Simulation summary

Formula; Space group; System; Method; Effective mass of electrons [m0]
β-Ge3N4; P63/m; under biaxial strain of +3% in the (11-20) plane, other dimensions fixed; DFT-PBEsol; 0.21
Cu2ZnSiSe2Te2; C2; -; DFT (LDA); 0.07
B7NP6; I-4m2; -; DFT-PBEsol; 0.32
Nb2MoO8; Cmm2; at the lattice parameters of V2MoO8; DFT-r2SCAN; 0.91
LaGaO3; Pm-3m; -; HSE06+D3; 0.47
Mg2LaZnSb3; P63/mmc; -; DFT-HSE06; 0.43
In3GaTa4O16; C2; -; MS2; 1.05
Ba2CdAs2; Ibam; -; DFT-PBEsol; 0.52